First-principles data

compound	case	functional	remark	Ga 2p3/2 XPS binding energy referred to the vacuum level of the surface before adsorption and calibrated to a single measured peak [eV]
non-crystalline InGaZnO<sub>4</sub> carrying 6.9 OH per nm² of surface	surface Ga atom (bonded to 4 O, and to Cl of the adsorbate; 1.0 Å below the adsorbate-free surface's top heavy atom) beside the adsorbed product of the step O-H* + TiCl4 → O-TiCl3* + HCl, adsorbed at an areal density of 0.86/nm²	r2SCAN ΔSCF on r2SCAN+rVV10 geometries	its lab check passed, but had no case like this; one small patch, and a learned potential made the glass; the surface is metastable, as it has a lower form; its calibration, in a metal, may not carry over; the product may have lower forms	1122.30